Computed values

Q: What does r2SCAN give for the (010) surface of β-Sr2SiO4 in P21/c (ending in half a plane of Sr2O2 over Sr)?
A: The surface energy is 0.96 J m-2.

Q: What does r2SCAN with HSE06 band edges give for a Li-on-Mg substitution in Ag1 As1 Mg1 O4 in I-4, no. 82 (in equilibrium with the competing phases the host would decompose into) (remark: further charges may be stable)?
A: The formation energy at the VBM for charge state 0 is 0.88 eV and the formation energy at the VBM for charge state -1 is 2.46 eV.

Q: What does r2SCAN give for the (110) surface of In1 Pd2 Sr2 in C2/c, no. 15 (terminated by a half-occupied layer of Sr over Pd)?
A: The work function Φ is 2.26 eV.

Q: What does r2SCAN give for the (10-1) surface of Fe1 O4 Ru1 in P21/c, no. 14 (terminated by 2 O over FeRu)?
A: The energy of filled surface states above the top of the valence band is 0.15 eV and the average surface stress (f_xx + f_yy)/2 (positive in tension) is 1.0 N/m.

Q: What does r2SCAN+rVV10 with HSE06 band edges give for an Ag-on-Y antisite in Ag1 Te2 Y1 in P-421m, no. 113 (optimal growth conditions for forming the defect) (remark: further charges may be stable)?
A: The formation energy at the VBM for charge state 0 is 1.58 eV, the formation energy at the VBM for charge state -1 is 1.60 eV and the formation energy at the VBM for charge state -2 is 1.68 eV.

Q: What does r2SCAN give for vacancy-mediated Be diffusion on the Ca sublattice in fluorite-type calcium fluoride in Fm-3m, no. 225 (q = -2)?
A: The E_m (3D) is 1.68 eV and the highest transition state energy for dopant hopping is 0.84 eV.

Task: estimate the HSE06 result for InSCl in P21/c.
Answer: calculated monolayer band gap 4.03 eV

Q: What does HSE06 give for a W-on-Zn antisite in wurtzite-derived Zn3WN4 (site multiplicity 4, Wyckoff letter b, coordinates 0.25, 0.33, 0.5)?
A: The (+4/+3) transition level above the valence band is 0.98 eV, the (+4/+3) transition level below the conduction band is 2.86 eV, the (+3/+2) triple donor level above the valence band is 1.56 eV, the (+3/+2) triple donor level below the conduction band is 2.28 eV, the (+2/+1) double donor level above the valence band is 2.26 eV and the (+2/+1) double donor level below the conduction band is 1.59 eV.

Q: What does r2SCAN give for the (100) surface of pyrite-type magnesium peroxide (terminated by O over Mg, from the bulk band edges)?
A: The electron affinity (EA) is 1.46 eV.

Task: estimate the HSE06 result for Si on Hf's site next to Ta on Hf's site in HfZrO4 in Pc (an ordered alloy) (remark: some electrons of Si_Hf–Ta_Hf(-2) may be the host's own; some electrons of Si_Hf(-2) may be the host's own).
Answer: binding energy E_b (positive = bound) for (Si_Hf-Ta_Hf)′′ formed from Si_Hf′′ + Ta_Hf^× 0.19 eV

Q: What does HSE06 give for the (001) surface of Cr4 Cu3 O24 P6 in P-1, no. 2 (terminated by a half-occupied layer of O over Cr, from the bulk band edges)?
A: The ionization potential (IP) is 7.51 eV.

Task: estimate the r2SCAN with HSE06 band edges result for Sn on In's site in CuAuIn2S4 in Fmm2.
Answer: ZPL position for hole capture by a center of charge 0 1.36 eV, Franck–Condon relaxation energy on hole trapping by the 0 charge state 0.38 eV, average phonon energy for hole capture in charge state 0 26 meV, lower limit of the Huang-Rhys parameter for hole capture at q = 0 14.4, ΔE_b (classical, nonradiative hole capture, q = 0) 0.62 eV and peak photon energy emitted if hole capture by the 0 charge state is radiative 0.98 eV

Q: What does r2SCAN give for the (11-20) surface of beryllium sulfide (BeS) in P63mc, no. 186 (terminated by BeS over BeS, from the bulk band edges)?
A: The electron affinity (EA) is 3.00 eV.

Q: What does r2SCAN+rVV10 with HSE06 band edges give for a F-on-Te substitution in Al1 Cu2 In1 Te4 in I-4, no. 82 (optimal growth conditions for forming the defect) (remark: further charges may be stable)?
A: The midgap formation energy is 2.25 eV.

Task: estimate the HSE06 result for the (001) surface of Cd2Mn3O8 in C2/m (ending in O over O and 2 Mn, from the bulk band edges).
Answer: electron affinity (EA) 4.74 eV

Q: What does r2SCAN with HSE06 band edges give for N on As's site in BeAs2 in C2/c (site 8f at 0.17 0.06 0.93, in the growth that favours it most)?
A: The formation energy at the VBM for charge state 0 is 2.96 eV and the formation energy at the VBM for charge state -2 is 5.23 eV.